[PBE] Na2(OH)I (Cmcm): bulk modulus = 2 GPa